Task: estimate the an independent-particle absorption spectrum (r²SCAN, shifted to HSE06's gap) result for La3BeTiS7 (P6_3, no. 173).
Answer: calculated absorption onset relative to the band gap 0.00 eV, birefringence value (Δn) at λ = 589 nm 1.306 and real refractive index (589 nm) 2.25

Task: estimate the an independent-particle absorption spectrum (r²SCAN, shifted to HSE06's gap) result for Cd2TiNbO6 (R-3, no. 148) (gap: HSE06, wavelength: 589, thickness: 500).
Answer: calculated absorption onset relative to the band gap 0.05 eV, real refractive index (589 nm) 2.32 and birefringence value (Δn) at λ = 589 nm 0.070

Q: What does an independent-particle absorption spectrum (r²SCAN+rVV10, shifted to HSE06's gap) give for NaPrS2 (P4/mmm, no. 123) (remark: 4f levels left out)?
A: The calculated absorption onset relative to the band gap is 1.49 eV, the birefringence value (Δn) at λ = 589 nm is 0.258 and the real refractive index (589 nm) is 2.56.

Task: estimate the an independent-particle absorption spectrum (r²SCAN+D4, shifted to HSE06's gap) result for ordered GaGeTe0.5Se0.5 (R3m, no. 160).
Answer: calculated absorption onset relative to the band gap 0.10 eV, birefringence value (Δn) at λ = 589 nm 0.376 and real refractive index (589 nm) 3.74

Q: What does r²SCAN+U give for LiPdCrO4 (Imma, no. 74) (gap: own, wavelength: 589, thickness: 200)?
A: The calculated absorption onset relative to the band gap is 0.47 eV, the calculated Kane energy at the minimum direct band gap is 0.00 eV, the real refractive index (589 nm) is 2.67 and the birefringence value (Δn) at λ = 589 nm is 0.281.

Q: What does r²SCAN give for ordered SrZr0.5Ti0.5B2O6 (P-1, no. 2) (gap: own, wavelength: 589, thickness: 500)?
A: The calculated absorption onset relative to the band gap is 0.06 eV, the calculated Kane energy at the minimum direct band gap is 0.00 eV, the real refractive index (589 nm) is 1.96 and the birefringence value (Δn) at λ = 589 nm is 0.123.

Task: estimate the an independent-particle absorption spectrum (r²SCAN, shifted to HSE06's gap) result for Gd2Ni2O7 (Fd-3m, no. 227) (gap: HSE06, wavelength: 589, thickness: 500).
Answer: calculated absorption onset relative to the band gap 0.07 eV, real refractive index (589 nm) 4.25 and birefringence value (Δn) at λ = 589 nm 0.021

Q: What does an independent-particle absorption spectrum (r²SCAN, shifted to HSE06's gap) give for Rb3MgTiBr9 (P-31m, no. 162)?
A: The calculated absorption onset relative to the band gap is 0.11 eV, the birefringence value (Δn) at λ = 589 nm is 0.014 and the real refractive index (589 nm) is 2.02.